{"compound": "MgCoNi2C", "space_group": "P4/mmm", "system": "+4.5% shear strain between [100] and [001]", "method": "DFT-r2SCAN", "Fermi-level density of states [states/eV per atom]": 0.667, "E_strained − E_unstrained [meV atom⁻¹]": 5.622, "tangential stress [GPa]": 3.595}
{"compound": "La₂TiAlS₆", "space_group": "P4/mmm", "method": "DFT-PBE", "Fermi-level density of states [states/eV per atom]": 0.476}
{"compound": "FeCoZnSi", "space_group": "F4̄3m", "method": "DFT-PBE", "Fermi-level density of states [states/eV per atom]": 1.210, "mean carrier speed at the Fermi energy [10⁵ m/s]": 2.053, "near-EF spin polarization [%]": -71.13, "maximum site-projected spin moment [μ_B]": 2.445}
{"compound": "Ba₂TiNbO₆", "space_group": "P4/mmm", "system": "cell parameters taken from Sr₂TiNbO₆", "method": "DFT-r2SCAN", "Fermi-level density of states [states/eV per atom]": 0.201}
{"compound": "CuZnAlAs2", "space_group": "Pmmm", "method": "DFT-PBE", "remark": "doubtful", "Fermi-level density of states [states/eV per atom]": 0.478}
{"compound": "CaLa₃In₄", "space_group": "I4mm", "method": "MS2", "Fermi-level density of states [states/eV per atom]": 0.921}
{"compound": "Ti₃Mo₃SiGe₂", "space_group": "P6̄2m", "method": "DFT-PBEsol", "Fermi-level density of states [states/eV per atom]": 0.836}
{"compound": "PdPtGeSi", "space_group": "Pm", "system": "at 5 GPa", "method": "DFT (LDA)", "Fermi-level density of states [states/eV per atom]": 0.251}
{"compound": "CoMn₃Te₄", "space_group": "C2/m", "method": "DFT-r2SCAN", "Fermi-level density of states [states/eV per atom]": 0.537, "near-EF spin polarization [%]": 39.89, "maximum site-projected spin moment [μ_B]": 4.162}
{"compound": "LiAg3", "space_group": "P63/mmc", "system": "+3% biaxial strain in the (0001) plane", "method": "DFT-PBEsol", "Fermi-level density of states [states/eV per atom]": 0.304, "E_strained − E_unstrained [meV atom⁻¹]": 10.38, "average in-plane normal stress (+ tensile, − compressive) [GPa]": 3.529}
{"compound": "ZrMoP", "space_group": "P6̄2m", "system": "(0001) biaxial strain, ε = -0.8%", "method": "optB88-vdW", "Fermi-level density of states [states/eV per atom]": 0.460}
{"compound": "CoPd₂Fe", "space_group": "P4/mmm", "method": "DFT (LDA)", "Fermi-level density of states [states/eV per atom]": 1.005, "mean carrier speed at the Fermi energy [10⁵ m/s]": 2.947, "near-EF spin polarization [%]": -68.73, "maximum site-projected spin moment [μ_B]": 2.954}
{"compound": "CoRuSi2Ge2", "space_group": "R-3m", "method": "DFT-PBEsol", "Fermi-level density of states [states/eV per atom]": 0.313}
{"compound": "molybdenum monophosphide (MoP)", "space_group": "P6₃/mmc", "method": "RPBE", "remark": "doubtful", "Fermi-level density of states [states/eV per atom]": 0.459}
{"compound": "ordered W₀.₅Mo₀.₅N", "space_group": "Pmm2", "system": "(010) biaxial strain, ε = +4.5%", "method": "DFT-PBE", "Fermi-level density of states [states/eV per atom]": 0.572, "mean carrier speed at the Fermi energy [10⁵ m/s]": 4.828, "E_strained − E_unstrained [meV atom⁻¹]": 74.31, "average in-plane normal stress (+ tensile, − compressive) [GPa]": 24.15}
{"compound": "LaPtInSi₂", "space_group": "Pmm2", "method": "DFT-r2SCAN", "Fermi-level density of states [states/eV per atom]": 0.345}
{"compound": "Mn₆AuGaC₂", "space_group": "P4/mmm", "system": "(100) plane strained biaxially by +1%, remaining dimensions unchanged", "method": "PW91", "Fermi-level density of states [states/eV per atom]": 0.646, "near-EF spin polarization [%]": -27.98, "maximum site-projected spin moment [μ_B]": 3.150}
{"compound": "PdPtGe₂", "space_group": "Pmc2₁", "method": "DFT-PBEsol", "Fermi-level density of states [states/eV per atom]": 0.289, "energy relative to the P4mm phase [meV atom⁻¹]": -67.23}
{"compound": "PdPbBi", "space_group": "I4mm", "method": "rVV10", "Fermi-level density of states [states/eV per atom]": 0.415, "mean carrier speed at the Fermi energy [10⁵ m/s]": 8.711}
{"compound": "cobalt monoboride (CoB)", "space_group": "Cmcm", "system": "[100] axis strained uniaxially by +2.4%", "method": "rev-vdW-DF2", "Fermi-level density of states [states/eV per atom]": 0.368, "mean carrier speed at the Fermi energy [10⁵ m/s]": 3.073, "E_strained − E_unstrained [meV atom⁻¹]": 3.617, "uniaxial normal stress (compression negative) [GPa]": 6.180}
{"compound": "PbVCO", "space_group": "P3m1", "system": "shear strain of +2.25% between the [11̄00] and [0001] directions", "method": "DFT-r2SCAN", "Fermi-level density of states [states/eV per atom]": 0.170, "mean carrier speed at the Fermi energy [10⁵ m/s]": 6.236}
{"compound": "MgAl₇", "space_group": "R3̄m", "system": "cell parameters taken from GaAl₇", "method": "DFT-r2SCAN", "Fermi-level density of states [states/eV per atom]": 0.340}
{"compound": "1T-platinum(IV) selenide", "method": "DFT (LDA)", "Fermi-level density of states [states/eV per atom]": 0.269}
{"compound": "ZrVSi₂", "space_group": "Cmmm", "method": "DFT-PBE", "Fermi-level density of states [states/eV per atom]": 0.535, "mean carrier speed at the Fermi energy [10⁵ m/s]": 3.877}